At the DFT-PBEsol level, rutile TiO2 with 2 Ga for Ti and 1 O vacancy in 8 formula units (lowest arrangement found, (110) film at -2% biaxial strain, space group Cm, the ideal rutile cell's axes a ≤ b, single domain at 0 K and fixed strain) (remark: the same calculation in r2SCAN+rVV10 missed its lab check; for one orientation of the dopants; seems to include a switch that may be irreversible; the cell is polar, so this may be a frozen ferroelectric's response; r2SCAN+rVV10 missed a lab check of how strain shifts anatase's soft mode; undoped rutile TiO2 comes out much too soft) shows an out-of-plane induced polarization at 1 MV/cm (softer sense) of 15.14 μC cm⁻² and a capacitive energy density at 1 MV/cm (E ⊥ film plane, softer bias direction) of 6.23 J/cm³. According to r2SCAN+rVV10 with PBEsol's Born charges and ε∞, Ba-substituted perovskite SrTiO<sub>3</sub> (3 Ba on Sr sites per 4 formula units) (lowest arrangement found, (110) film at -2% biaxial strain, space group Pmm2, pseudocubic axes a ≤ b, single domain at 0 K and fixed strain) (remark: this method missed its lab check; for one orientation of the dopants; the cell is polar, so this may be a frozen ferroelectric's response; r2SCAN+rVV10 missed a lab check of how strain shifts anatase's soft mode; omits the quantum motion that keeps real SrTiO3 non-polar) has an out-of-plane induced polarization at 1 MV/cm (softer sense) of 4.77 μC cm⁻² and a capacitive energy density at 1 MV/cm (E ⊥ film plane, softer bias direction) of 2.53 J/cm³.